Simulation summary

GGA-PBE run on rhombohedral PtRu3 (space group R-3m), -3% [1-100] uniaxial strain finished: theoretical band-gap energy = 0.00 eV
r2SCAN+D3(BJ)-ATM run on tetragonal TiSiO4 (space group P-42_1m) finished: theoretical band-gap energy = 2.04 eV
GGA-PBEsol run on BeZnO2 (space group P3m1), -1.5% biaxial strain in the (0001) plane finished: theoretical band-gap energy = 2.02 eV
HSEsol run on low cristobalite (SiO2), (001) biaxial strain, ε = +1.2% finished: theoretical band-gap energy = 7.31 eV [observed: unstrained SiO2 (quartz, P3121): band gap = 9.0 eV (approximate)]
GGA-PBE run on rhombohedral PbSiCSn (space group R3m) finished: theoretical band-gap energy = 0.00 eV
r²SCAN run on tetragonal BaSrTi2O6 (space group P4/mmm), +2.4% [100] uniaxial strain finished: theoretical band-gap energy = 2.10 eV [observed: Ba0.5Sr0.5TiO3 (alloy, Pm-3m): optical gap = 3.96 eV (film)]
HSE06@PBE run on Bi2Se3, two-dimensional (2D) nanosheet finished: theoretical band-gap energy = 1.70 eV
PBE0 run on orthorhombic PbTiO3 (space group Amm2) finished: theoretical band-gap energy = 3.85 eV
PBE0@PBE run on tetragonal InGaO3 (space group I4/mcm), under 3 GPa finished: theoretical band-gap energy = 2.40 eV [observed: InGaO3 (β-Ga2O3 type, C2/m) at ambient pressure: band gap = 3.3 eV (approximate)]
GW (G0W0 from LDA) run on AlAs finished: theoretical band-gap energy = 1.90 eV [observed: band gap = 2.17 eV (298 K)]
GGA-PBE run on rhombohedral Cs4MnAs2Cl12 (space group R-3m), +1.5% [1-100] uniaxial strain finished: theoretical band-gap energy = 1.70 eV
GGA-PBEsol run on hexagonal NbCo6Ge4Si2 (space group P-6m2) finished: theoretical band-gap energy = 0.00 eV
GGA-PBEsol run on tetragonal BaMnSb2 (space group I4/mmm), +0.75% [110] uniaxial strain finished: theoretical band-gap energy = 0.00 eV
LAK run on orthorhombic HfTi3O8 (space group C222), (100) biaxial strain, ε = +1.5% finished: theoretical band-gap energy = 2.90 eV
HSE06@PBE run on rhombohedral Li2NbBiO6 (space group R-3), (0001) biaxial strain, ε = +2.25% finished: theoretical band-gap energy = 2.57 eV
GGA-PBEsol run on hexagonal FeCo2 (space group P-6m2), under 8 GPa (remark: doubtful) finished: theoretical band-gap energy = 0.00 eV